DFT results

We ran r²SCAN on Nb₄Ta₃ZrN₈ [P3m1, no. 156] (P = 3 GPa) and found that its DOS near E_F (about ±0.4 eV) is 0.216 states/eV per atom.